DFT results

crystal & system & functional & remark & shortest Si-Ni bond distance [Å] & Si-Ni bond length (max) [Å] & bonded Si–Si distance [Å] & distance from surface Si to the bonded B atom of the adsorbate [Å] \\
\hline
clean NiSi(010) surface (indexed in Pnma with b as the shortest axis) & surface Si atom (bonded to 4 Ni and Si, and to B of the adsorbate; 0.1 Å above the adsorbate-free surface's top heavy atom) beside reacted BF3 (split into BF2 (on Si) and F (on Si)), at a coverage of 0.89/nm² & r²SCAN+rVV10 & the thin slab distorts; the surface is metastable, as it has a lower form; other products may be lower & 2.27 & 2.45 & 2.47 & 2.03 \\